We ran transition-state theory on rev-vdW-DF2//r²SCAN+rVV10 on dimethylbis(methylcyclopentadienyl)hafnium adsorbed on amorphous Ta2O5 film surface with an areal OH density of 4.7/nm² (1.27 nm² supercell) (remark: not checked against measurements; one patch of a glass that a learned potential made; the slab has a lower form) and found that its Arrhenius activation energy of molecular desorption (250 °C) is 1.08 eV, its log10 of the rate constant of molecular desorption in s⁻¹ (150 °C) is 5.5, its log10 of the rate constant of molecular desorption in s⁻¹ (250 °C) is 8.0, its log10 of the rate constant of molecular desorption in s⁻¹ (350 °C) is 9.6 and its log10 of the rate constant of molecular desorption in s⁻¹ (450 °C) is 10.8.
When the gas-phase dissociation MoCp2Cl⁺ → MoCpCl⁺ + Cp is calculated with ωB97M-V//ωB97X-D3(BJ) (remark: not checked against measurements; a ground state's spin is unsure), the dissociation energy at 0 K is 3.97 eV.
We ran transition-state theory with Eckart tunneling on r²SCAN-D4//ωB97X-D3(BJ) on the insertion reaction SiH2(CH3)2 + SiH2 → CH3SiH(CH3)SiH3 in the gas phase (remark: the same calculation in ωB97M-V missed its lab check on rates; in ωB97M-V at 300 °C it's limited by collisions, so only an upper bound; a lower saddle may exist; overstated, as the saddle lies below the reactants; may be far slower at low pressure) and found that its log10 of the rate constant in cm³ molecule⁻¹ s⁻¹ (100 °C, high-pressure limit) is -9.3, its log10 of the rate constant in cm³ molecule⁻¹ s⁻¹ (200 °C, high-pressure limit) is -9.3, its log10 of the rate constant in cm³ molecule⁻¹ s⁻¹ (300 °C, high-pressure limit) is -9.2 and its log10 of the rate constant in cm³ molecule⁻¹ s⁻¹ (400 °C, high-pressure limit) is -9.2.
We ran r²SCAN + T-matrix and Boltzmann transport on Al_Hf in monoclinic hafnium dioxide (+1 charge state, 1 × 10²⁰ defects per cm³, excluding phonon scattering by free carriers) (remark: this method missed its lab check on dopants that give free carriers; the defect's scattering is probably a little low; the host's anharmonic force constants fit less well than usual) and found that its mean phonon-defect scattering rate from the force-constant change alone (1.5 THz) is 160 ns⁻¹, its mean phonon-defect scattering rate from the force-constant change alone (2 THz) is 31 ns⁻¹, its mean phonon-defect scattering rate from the force-constant change alone (3 THz) is 67 ns⁻¹, its mean phonon-defect scattering rate from the force-constant change alone (4 THz) is 83 ns⁻¹, its mean phonon-defect scattering rate from the force-constant change alone (6 THz) is 110 ns⁻¹ and its mean phonon-defect scattering rate from the force-constant change alone (8 THz) is 120 ns⁻¹.
When an In atom (bonded to 5 O at 2.03 to 2.20 Å) in amorphous InGaZnO4 of low density (4.75 g/cm³) (defect-free, quenched sample 7) is calculated with LAK on r²SCAN geometries (remark: such values missed their lab check, which had only other elements; a learned potential made the glass), the quadrupole coupling C_Q of ¹¹⁵In is 159 MHz.
When an H atom (neighbours Ga at 1.61 Å (which has 3 O), In at 1.87 Å (4 O); nearest O at 2.70 and 2.80 Å) at an O vacancy holding two H (charge +2; as one H on metal and a hydroxyl; the missing O was bonded to 1 In and 2 Ga; nearest metals In at 1.8 Å, Ga at 1.8 Å, Ga at 2.7 Å, Ga at 2.9 Å and Ga at 3.5 Å) in amorphous InGaO_x (In/Ga = 3/1) is calculated with HSE06 on r²SCAN geometries (remark: such values missed their lab check, which had only other elements; a learned potential made the glass), the quadrupole coupling C_Q of ²H is 0.101 MHz and the field-gradient asymmetry η is 0.14.
We ran DD-RSH-CAM on F_As in cubic gallium(III) arsenide and found that its distance from the F atom to its nearest neighbour, Ga (charge +2) is 2.04 Å, its displacement of the F atom from the lattice site (charge +2) is 0.78 Å, its distance from the F atom to its nearest neighbour, Ga (charge 0) is 2.01 Å and its displacement of the F atom from the lattice site (charge 0) is 1.13 Å.
When the gas-phase reaction Al(CH2CHCH2)I2 → Al(CH2CHCH)I + HI is calculated with ωB97M(2)//PBE0-D3(BJ) (remark: not checked against measurements), the reaction enthalpy at 298 K is 229.3 kJ/mol.